DFT results

Crystal  Case  Functional  Remark  Arrhenius Ea of the reaction from the adsorbed state at 250 °C [eV]  log10(ν / s⁻¹) of the reaction out of the adsorbed state at 250 °C  Common logarithm of the forward reaction rate coefficient (per second, from the adsorbed state) at 250 °C  log10 kr (reverse reaction, kr in s⁻¹) at 250 °C  log10 of the reaction probability at 250 °C
SiOCH model surface of methylated a-SiO2 (2.8 Si-CH3/nm², 1.4 OH/nm²)  reaction O-H* + SiH2I2 → O-SiH2I* + HI, 1.45 nm² cell, gas at 10 Pa  transition-state theory on r2SCAN+rVV10  this method missed its lab check on sticking probabilities; one patch of a glass that a learned potential made; the slab may have a lower form  0.82  11.2  3.3  0.8  -9.4